{"compound": "polar orthorhombic (Pca21) ZrO2 with N on 3.12% of the anion sites and Cl on 3.12% of the anion sites", "system": "stress-free, Zr32O60N2Cl2 cell, uniform polarization reversal with oxygen crossing the cation planes, through Pbcm", "method": "r2SCAN+rVV10", "remark": "this method missed its lab check; real films switch at far lower fields", "forward intrinsic coercive field (maximum-slope estimate from the switching path) [MV/cm]": 12.3, "intrinsic switching field from the maximum slope of the energy path, backward [MV/cm]": 12.1}
{"compound": "wz-AlN with a cation-site Nd concentration of 4.17%", "system": "stress-free, single Al₄₆Nd₂N₄₈ special quasirandom structure, collective polarization reversal through the hexagonal-BN-like intermediate", "method": "r2SCAN meta-GGA", "remark": "the same calculation in r2SCAN+rVV10 missed its lab check; real films switch at far lower fields", "forward intrinsic coercive field (maximum-slope estimate from the switching path) [MV/cm]": 32.7, "intrinsic switching field from the maximum slope of the energy path, backward [MV/cm]": 32.7}
{"compound": "polar Pca2₁ phase of Hf₀.₅Zr₀.₅O₂ with 6.25 cat.% Sn", "system": "Hf₁₅Zr₁₅Sn₂O₆₄ SQS (one configuration), (001) film strained biaxially by -2%, collective polarization reversal with role reversal of polar and spacer layers", "method": "DFT-LDA", "remark": "the same calculation in r2SCAN+rVV10 missed its lab check; real films switch at far lower fields", "forward intrinsic coercive field (maximum-slope estimate from the switching path) [MV/cm]": 14.9, "intrinsic switching field from the maximum slope of the energy path, backward [MV/cm]": 14.8}
{"compound": "polar orthorhombic (Pca21) HfO2 with Sr on 3.12% of the cation sites and Ta on 6.25% of the cation sites", "system": "stress-free, one quasi-random Hf29Ta2SrO64 cell, uniform polarization reversal with oxygen crossing the cation planes, through Pbcm", "method": "r2SCAN+rVV10", "remark": "this method missed its lab check; real films switch at far lower fields", "forward intrinsic coercive field (maximum-slope estimate from the switching path) [MV/cm]": 18.1, "intrinsic switching field from the maximum slope of the energy path, backward [MV/cm]": 18.8}
{"compound": "Mg and Si co-doped wurtzite AlN (8.33% and 8.33% of cation sites, respectively)", "system": "(0001) epitaxial film, biaxial strain of 0%, alloy modelled by one Al₄₀Mg₄Si₄N₄₈ SQS, spatially uniform P reversal passing through hexagonal BN-like layers", "method": "DFT-LDA", "remark": "the same calculation in r2SCAN+rVV10 missed its lab check; real films switch at far lower fields", "forward intrinsic coercive field (maximum-slope estimate from the switching path) [MV/cm]": 36.6, "intrinsic switching field from the maximum slope of the energy path, backward [MV/cm]": 36.8}
{"compound": "wurtzite AlN with Hf on 6.25% of the cation sites and compensating vacancies on 2.08% of the cation sites", "system": "(0001) film at +3% biaxial strain, one quasi-random Al44Hf3N48 cell, uniform polarization reversal through the layered hexagonal structure", "method": "DFT-LDA", "remark": "the same calculation in r2SCAN+rVV10 missed its lab check; real films switch at far lower fields", "forward intrinsic coercive field (maximum-slope estimate from the switching path) [MV/cm]": 14.1, "intrinsic switching field from the maximum slope of the energy path, backward [MV/cm]": 14.2}
{"compound": "Hf₀.₅Zr₀.₅O₂:(Ca,Ta) in the polar Pca2₁ phase, on 3.12% and 6.25% of cation sites respectively", "system": "σ = 0, Zr₁₅Hf₁₄Ta₂CaO₆₄ SQS (one configuration), homogeneous P reversal through P4_2/nmc", "method": "r2SCAN+rVV10", "remark": "this method missed its lab check; real films switch at far lower fields", "forward intrinsic coercive field (maximum-slope estimate from the switching path) [MV/cm]": 13.3, "intrinsic switching field from the maximum slope of the energy path, backward [MV/cm]": 13.7}
{"compound": "polar orthorhombic ZrO₂ (space group 29) with cation-site Ga at 6.25% and compensating O vacancies on 1.56% of the O sublattice", "system": "uniform cation-plane-crossing switching path through Pbcm (oxygen crosses), (111) film, ε_biax = -1%, one quasirandom Zr₃₀Ga₂O₆₃ cell", "method": "r2SCAN meta-GGA", "remark": "the same calculation in r2SCAN+rVV10 missed its lab check; the polar phase is strongly distorted; real films switch at far lower fields", "forward intrinsic coercive field (maximum-slope estimate from the switching path) [MV/cm]": 15.3, "intrinsic switching field from the maximum slope of the energy path, backward [MV/cm]": 13.1}
{"compound": "Al₀.₇₅Sc₀.₂₅N (wurtzite), Si content 6.25% of cation sites, compensating cation vacancies 2.08% of cation sites", "system": "(0001) epitaxial film, biaxial strain of +1%, alloy modelled by one Al₃₂Sc₁₂Si₃N₄₈ SQS, spatially uniform P reversal passing through hexagonal BN-like layers", "method": "r2SCAN+rVV10", "remark": "this method missed its lab check; real films switch at far lower fields", "forward intrinsic coercive field (maximum-slope estimate from the switching path) [MV/cm]": 22.9, "intrinsic switching field from the maximum slope of the energy path, backward [MV/cm]": 23.8}
{"compound": "polar orthorhombic (Pca21) ZrO2 with Lu on 6.25% of the cation sites and compensating vacancies on 1.56% of the O sites", "system": "(001) film at -2% biaxial strain, one quasi-random Zr30Lu2O63 cell, uniform polarization reversal through the tetragonal structure", "method": "r2SCAN+rVV10", "remark": "this method missed its lab check; real films switch at far lower fields", "forward intrinsic coercive field (maximum-slope estimate from the switching path) [MV/cm]": 7.9, "intrinsic switching field from the maximum slope of the energy path, backward [MV/cm]": 7.3}
{"compound": "polar orthorhombic Hf₀.₇₅Zr₀.₂₅O₂ (space group 29) with cation-site Sc at 6.25% and compensating O vacancies on 1.56% of the O sublattice", "system": "σ = 0, Hf₂₃Zr₇Sc₂O₆₃ SQS (one configuration), homogeneous P reversal through P4_2/nmc", "method": "DFT (PBEsol)", "remark": "the same calculation in r2SCAN+rVV10 missed its lab check; real films switch at far lower fields", "forward intrinsic coercive field (maximum-slope estimate from the switching path) [MV/cm]": 12.8, "intrinsic switching field from the maximum slope of the energy path, backward [MV/cm]": 12.6}
{"compound": "Hf₀.₅Zr₀.₅O₂:(La,W) in the polar Pca2₁ phase, on 12.5% and 6.25% of cation sites respectively", "system": "σ = 0, Hf₁₃Zr₁₃La₄W₂O₆₄ SQS (one configuration), homogeneous P reversal through P4_2/nmc", "method": "r2SCAN+rVV10", "remark": "this method missed its lab check; real films switch at far lower fields", "forward intrinsic coercive field (maximum-slope estimate from the switching path) [MV/cm]": 6.7, "intrinsic switching field from the maximum slope of the energy path, backward [MV/cm]": 6.4}
{"compound": "polar orthorhombic HfO₂ (space group 29) with cation-site Y at 6.25% and compensating O vacancies on 1.56% of the O sublattice", "system": "uniform cation-plane-crossing switching path through Pbcm (oxygen crosses), (111) film, ε_biax = +2%, one quasirandom Hf₃₀Y₂O₆₃ cell", "method": "r2SCAN+rVV10", "remark": "this method missed its lab check; real films switch at far lower fields", "forward intrinsic coercive field (maximum-slope estimate from the switching path) [MV/cm]": 20.1, "intrinsic switching field from the maximum slope of the energy path, backward [MV/cm]": 18.9}
{"compound": "Mg and Si co-doped wurtzite Al₀.₆₇Sc₀.₃₃N (8.33% and 8.33% of cation sites, respectively)", "system": "stress-free, single Al₂₄Sc₁₆Si₄Mg₄N₄₈ special quasirandom structure, collective polarization reversal through the hexagonal-BN-like intermediate", "method": "r2SCAN+rVV10", "remark": "this method missed its lab check; real films switch at far lower fields", "forward intrinsic coercive field (maximum-slope estimate from the switching path) [MV/cm]": 11.4, "intrinsic switching field from the maximum slope of the energy path, backward [MV/cm]": 12.5}
{"compound": "polar orthorhombic Hf₀.₅Zr₀.₅O₂ (space group 29) with cation-site Mg at 3.12% and compensating O vacancies on 1.56% of the O sublattice", "system": "uniform cation-plane-crossing switching path through Pbcm (oxygen crosses), (001) film, ε_biax = +1%, one quasirandom Zr₁₆Hf₁₅MgO₆₃ cell", "method": "DFT (PBEsol)", "remark": "the same calculation in r2SCAN+rVV10 missed its lab check; real films switch at far lower fields", "forward intrinsic coercive field (maximum-slope estimate from the switching path) [MV/cm]": 15.8, "intrinsic switching field from the maximum slope of the energy path, backward [MV/cm]": 15.9}
{"compound": "polar Pca2₁ phase of HfO₂ with 12.5 cat.% Ti", "system": "Hf₂₈Ti₄O₆₄ SQS (one configuration), (111) film strained biaxially by -2%, collective polarization reversal with role reversal of polar and spacer layers", "method": "DFT (PBEsol)", "remark": "the same calculation in r2SCAN+rVV10 missed its lab check; real films switch at far lower fields", "forward intrinsic coercive field (maximum-slope estimate from the switching path) [MV/cm]": 10.3, "intrinsic switching field from the maximum slope of the energy path, backward [MV/cm]": 10.6}